DFT results

At the HSE06 on r2SCAN geometries level, an O atom (bonded to 1 In and 2 Ga; 3.61 Å from the defect) at interstitial H (charge -1; as a hydroxyl; nearest metals In at 2.5 Å, Ga at 2.6 Å, Ga at 2.7 Å, In at 2.8 Å and Ga at 2.9 Å) in amorphous InGaZnO4 (remark: such values missed their lab check; a learned potential made the glass; metals trap two of the electrons, and in HSE06 such forms are almost never as stable as charge +1) shows a ¹⁷O quadrupolar coupling constant C_Q of 5.79 MHz.